First-principles data

We ran LAK ΔSCF on r2SCAN geometries on an added Y atom (bonded to 7 O at 2.10 to 2.67 Å and 1 N at 2.87 Å; 2.8 Å into the monoclinic HfO2(010) from the electrode's outer plane) at Y on Hf's site (2.8 Å into the monoclinic HfO2(010) from the electrode's outer plane) in a stack of TiN(001)–monoclinic HfO₂(010)–TiN(001) sandwich structure (remark: atoms' shifts narrowly missed their lab check; one small model of the interface; the stack has a lower, rebuilt form; the oxide's binding energies are probably too high) and found that its difference of the Y 3d binding energy from that of gaseous YF3 (the solid's counted from the Fermi level, and the gas's from the vacuum level) is -7.98 eV.